W3VS7Se (Pm) / r²SCAN+D3(BJ) / lattice parameter along the a axis: 5.523 Å / b lattice parameter: 3.186 Å / c-axis lattice parameter: 12.29 Å
rhombohedral ordered Si0.5Ge0.5 (R3) / r²SCAN / lattice parameter along the a axis: 9.608 Å / c-axis lattice parameter: 5.882 Å
C15 Co2Nb, Li-for-Nb substitution, 1 in 8 / GGA-PBEsol / lattice parameter along the a axis: 6.625 Å / average distance from the dopant site to its 16 nearest neighbors: 2.755 Å / change in average atomic volume: -1.164 %
Mo2S3Te, sheet / r²SCAN / lattice parameter along the a axis: 3.274 Å / b lattice parameter: 5.637 Å / z_max − z_min of the atomic positions: 3.478 Å